DFT results

formula & space group & system & method & remark & result \\
\hline
cubic Y$_2$O$_3$ & Ia-3 & Cl incorporated on the O sublattice, lowest-energy structure taken separately for each charge & HSE06 & not checked against measurements & donor level (1+/0) above E$_v$ 4.91 eV; pressure coefficient of the (+1/0) charge transition level with respect to the valence band edge 14 meV/GPa; d[E$_C$ − ε(+1/0)]/dP 15 meV/GPa \\
alpha-quartz SiO2 & P3221 & As on Si's site next to B on Si's site, charge 0 & r2SCAN & such values missed their lab check & O 1s XPS binding energy shift from the pristine host (initial-state approximation, one atom 0.7 Å away from the defect center) 0.52 eV; O 1s XPS binding energy shift from the pristine host (initial-state approximation, one atom 2.0 Å away from the defect center) -0.74 eV; initial-state O 1s BE shift vs. pristine bulk (one atom at 2.4 Å from the defect center, lower-valued of 2 distinct environments there) -0.77 eV; initial-state O 1s core-level shift (CLS, binding-energy scale) from pristine bulk for one atom in the shell 2.4 Å from the defect center, higher in value of the shell's 2 site classes 1.33 eV; O 1s XPS binding energy shift from the pristine host (initial-state approximation, one atom 2.5 Å away from the defect center) -0.80 eV; O 1s XPS binding energy shift from the pristine host (initial-state approximation, one atom 2.7 Å away from the defect center) 1.33 eV \\
Si(001)-(2×1) with all other surface sites capped by H & - & reaction SiH4(g) → SiH3* + H* (dissociative adsorption) at the two atoms of one dimer (bare Si and bare Si), 2.36 nm² surface cell & r2SCAN+rVV10 & this method missed its lab check on barriers & E$_a$ (relative to the adsorbed state) 0.20 eV; transition-state energy relative to the separated reactants -0.10 eV; reverse barrier 2.26 eV; overall barrier height, largest energy difference between any state and a later, higher one 0.20 eV \\
dissociation of adsorbed Ta(CH$_3$O)$_5$ into adsorbed Ta(CH$_3$O)$_4$ and CH$_3$O on the Al-terminated Al$_3$Ta(110) surface precovered with 17.2 aluminum atoms per nm² & - & surface cell area 1.86 nm² & r2SCAN+rVV10//rev-vdW-DF2 & the same calculation in rev-vdW-DF2 missed its lab check on clean surfaces' barriers; the barrier may be too high, as the path starts above the reactants' lowest state & forward barrier E$_a$,fwd, referenced to the adsorbed reactant 0.83 eV; transition-state energy relative to the gas-phase reactant -1.61 eV \\
clean molybdenum (110) surface & - & reaction [CH3O3S]* + Mo(CO)6 → [CH3O3S]Mo(CO)5* + CO at a full inhibitor layer of methanesulfonic acid (bound by MeSO3H → CH3SO3* + ½ H2; 5.9 per nm²), 1.54 nm² supercell & rev-vdW-DF2//r2SCAN+rVV10 & not checked against measurements & transition-state energy relative to the separated reactants 1.07 eV; activation energy E$_a$ referenced to the adsorbed state 1.46 eV; reaction energy from the separated reactants to the adsorbed products 0.32 eV; net reaction energy with reactants and products at infinite separation 0.47 eV \\
amorphous InGaZnO4 of low density (5.24 g/cm³) & - & O atom (neighbours Ga at 1.86 Å (which has 4 O), Ga at 1.86 Å (4 O), Ga at 1.88 Å (4 O)), defect-free, quenched sample 7 & r2SCAN & not checked against measurements; a learned potential made the glass & initial-state O 1s binding energy relative to the average for oxygen in the defect-free film 0.65 eV \\
tetragonal P42/nmc Hf$_{0.5}$Zr$_{0.5}$O$_2$ co-doped with Y on 6.25% of cation sites and F on 3.12% of anion sites & - & fully relaxed, single Hf$_{15}$Zr$_{15}$Y$_2$O$_{62}$F$_2$ SQS & r2SCAN+rVV10 & - & V/N$_{cation}$ 33.67 Å3 \\
m-HfO$_2$ & - & Co hopping between interstitial positions, path: the lowest for long-range travel along one line, charge +2 & HSE06 & a change of spin could lower the barrier; a rival form or path lies close; the supercell may bias an open shell's anisotropy; not checked against measurements & ∂E$_m$/∂ε$_{biax}$ in the (001) plane, tensile strain positive -59 meV/%; strain coefficient of the migration energy under uniaxial tension along [100] -18 meV/% \\
an isolated pair of neutral Au and Bi atoms & - & lowest electronic state found, relative to the separate atoms & scalar-relativistic MP2 & not checked against measurements; lacks spin-orbit coupling, which matters here & E$_{int}$ at R = 1.2 Å 172.4 eV; E$_{int}$ at R = 1.3 Å 112.3 eV; E$_{int}$ at R = 1.4 Å 72.01 eV; E$_{int}$ at R = 1.5 Å 45.58 eV; E$_{int}$ at R = 1.6 Å 28.35 eV; E$_{int}$ at R = 1.8 Å 9.798 eV \\
zinc-blende GaSb & - & B incorporated on the Sb sublattice, 1×10²⁰ cm⁻³ of defects in the -2 charge state, neglecting phonon-carrier scattering & r2SCAN + T-matrix and Boltzmann transport & this method missed its lab check on dopants that give free carriers; the defect's scattering is probably a little low & phonon thermal conductivity degradation (T = 300 K) 38 %; increase in thermal resistivity at 300 K 17 m K/kW \\
gaseous ZnEt(tBu)⁺ & - & doublet, cation of: (tert-butyl)(ethyl)zinc & ωB97X-D3(BJ) & - & zero-point vibrational energy 5.017 eV \\
H⁺ fragment ion production via e⁻ + In(O)H → InO + H⁺ + 2e⁻ in the gas phase & - & - & CCSD(T)//ωB97X-D3(BJ) & not checked against measurements & 0 K thermochemical limit for the reaction 16.19 eV \\